{"compound": "InSiO3", "space_group": "P-31m, No. 162", "method": "PBEsol", "formation energy from the elements [eV per atom]": -2.01}
{"compound": "BaIn4O7", "space_group": "Pmmn, No. 59", "method": "SevenNet-l3i5 (machine-learned potential)", "bulk modulus B0 [GPa]": 74}
{"compound": "LuLiO2", "space_group": "P6_3/mmc, No. 194", "method": "MACE-MPA-0 (machine-learned potential)", "Voigt–Reuss–Hill shear modulus [GPa]": 24.90, "Hill-averaged Young's modulus [GPa]": 69.18, "elastic tensor component C11 [GPa]": 185.4, "elastic tensor component C12 [GPa]": 56.40, "elastic tensor component C13 [GPa]": 48.36, "elastic tensor component C33 [GPa]": 270.1}
{"compound": "SrAg4Zn", "space_group": "P-6m2, No. 187", "system": "biaxial ε∥ = +1%, (0001) plane", "method": "r2SCAN", "lattice parameter along the a axis [angstrom]": 5.821, "lattice parameter c [angstrom]": 4.365, "ρ_calc [g/cc]": 7.576, "mean nearest-neighbor separation [angstrom]": 2.845, "minimum distance from Zn to its nearest neighbors [angstrom]": 2.734, "longest Zn bond length in the first coordination shell [angstrom]": 2.734}
{"compound": "Rb2Na2Au2SbP", "space_group": "Pm, No. 6", "method": "PET-MAD-S 1.6+D3(BJ) (machine-learned potential)", "lowest zone-centre optic mode frequency (negative when imaginary) [cm⁻¹]": 48.20}
{"compound": "Sc4AgNi2Cd", "space_group": "R-3m, No. 166", "system": "constrained to the Sc4AgNi2Zn lattice", "method": "LDA", "near-Fermi-level density of states (DOS, window half-width ≈ 0.2 eV) [states/eV per atom]": 0.743}
{"compound": "Ru4IrCoSi2", "space_group": "P-4m2, No. 115", "method": "PBEsol", "lowest zone-centre optic mode frequency (negative when imaginary) [cm⁻¹]": -102.7}
{"compound": "Y2TiMoCSi2", "space_group": "P1, No. 1", "method": "HSE06", "remark": "doubtful: it includes the strain energy of another functional's geometry", "formation energy from the elements [eV per atom]": -0.72}
{"compound": "C2H4S2", "space_group": "Pna2_1, No. 33", "method": "HSE06+D3(BJ)", "cell volume per atom [Å³ per atom]": 13.8}
{"compound": "C38H52N2S2", "space_group": "P-1, No. 2", "method": "vdW-DF-cx", "remark": "doubtful: it includes the strain energy of another functional's geometry", "formation energy from the elements [eV per atom]": -0.04}
{"compound": "Ru3ZnSn2", "space_group": "P4/mmm, No. 123", "system": "external pressure of 9 GPa", "method": "PBEsol", "cell volume per atom [Å³ per atom]": 14.6}
{"compound": "La2ZrO2", "space_group": "I4/mmm, No. 139", "method": "PBEsol", "remark": "without LO-TO splitting", "top zone-centre optical mode [cm⁻¹]": 460}
{"compound": "Mg2Cd3SeSTe3", "space_group": "C222_1, No. 20", "method": "PET-OMAD-S+D3(BJ) (machine-learned potential)", "cell volume per atom [Å³ per atom]": 29.4}
{"compound": "Ca5Pt4", "space_group": "C2/m, No. 12", "method": "r2SCAN", "minimum distance from Ca to its nearest neighbors [angstrom]": 2.839, "longest Ca bond length in the first coordination shell [angstrom]": 3.265}
{"compound": "VSn2Se6", "space_group": "C2/m", "system": "+3% uniaxial strain along [010]", "method": "rev-vdW-DF2", "cell volume per atom [Å³ per atom]": 24.3}
{"compound": "In4Al2P3Sb2As", "space_group": "R3, No. 146", "system": "biaxial ε∥ = -2.25%, (10-10) plane", "method": "HSE06", "theoretical E_gap [eV]": 0.46}